Calculated properties

Crystal, Symmetry, System, Functional, Result
In5AlAs2Sb4, P3m1, -2% biaxial strain in the (0001) plane, MACE-MPA-0 (machine-learned potential), "energy relative to the unstrained cell 7.368 meV/atom; mean in-plane stress, positive in tension -1.823 GPa"
ScGaAl2N4, Pmm2, "+2% biaxial strain in the (001) plane, other dimensions held", mBEEF, "energy relative to the unstrained cell 10.27 meV/atom; mean in-plane stress, positive in tension 7.612 GPa"
scheelite-type calcium molybdenum oxide, "I4₁/a, No. 88", "ε_[110] = +3%, uniaxial", PET-OMAD-S (machine-learned potential), "energy relative to the unstrained cell 3.101 meV/atom; uniaxial stress, positive in tension 2.555 GPa"
ordered Sc₀.₅Al₀.₅N, "P4/mmm, No. 123", +1.6% equibiaxial strain in (001), PET-MAD-S 1.6 (machine-learned potential), "energy relative to the unstrained cell 6.850 meV/atom; mean in-plane stress, positive in tension 6.602 GPa"
sodium metagallate, "R3̄m, No. 166", "+3% biaxial strain in (0001), no Poisson relaxation", r2SCAN+rVV10, "energy relative to the unstrained cell 21.94 meV/atom; mean in-plane stress, positive in tension 10.87 GPa"
Al3PSb2, I-4m2, -1.5% biaxial strain in the (001) plane, PET-OMAD-S (machine-learned potential), "energy relative to the unstrained cell 3.244 meV/atom; mean in-plane stress, positive in tension -1.314 GPa"
calcium pyrovanadate, "P1̄, No. 2", "+2% biaxial strain in (001), no Poisson relaxation", DFT (PBEsol), "energy relative to the unstrained cell 6.565 meV/atom; mean in-plane stress, positive in tension 3.882 GPa"
B₄P₂AsSb, "P4̄m2, No. 115", "-4.5% strain along [001], no Poisson relaxation", DFT (PBEsol), "energy relative to the unstrained cell 24.81 meV/atom; uniaxial stress, positive in tension -13.19 GPa"
ordered Ba₀.₅Sr₀.₅MoO₄, "Pm, No. 6", +1.6% equibiaxial strain in (100), DFT (PBEsol), "energy relative to the unstrained cell 1.241 meV/atom; mean in-plane stress, positive in tension 0.783 GPa"
ZnMoNb₂, "P4/mmm, No. 123", "ε_[110] = -1.5%, uniaxial", PET-OMat-S (machine-learned potential), "energy relative to the unstrained cell 2.262 meV/atom; uniaxial stress, positive in tension -2.799 GPa"
ordered Cs₁.₅K₀.₅AuAs₀.₅P₀.₅, "Pm, No. 6", -1% equibiaxial strain in (001), DFT (PBEsol), "energy relative to the unstrained cell 0.364 meV/atom; mean in-plane stress, positive in tension -0.177 GPa"
RuNiCuAl2, I4mm, +1.2% uniaxial strain along [110], SevenNet-l3i5 (machine-learned potential), "energy relative to the unstrained cell 1.144 meV/atom; uniaxial stress, positive in tension 2.405 GPa"